Calculated properties

* BiLaO4 [C2/c, no. 15], La vacancy (V(La)): r2SCAN with HSE06 band edges (remark: further charges may be stable) E_ZPL (electron capture, initial charge +2) 1.27 eV, structural relaxation energy after a defect of charge +2 captures an electron 0.98 eV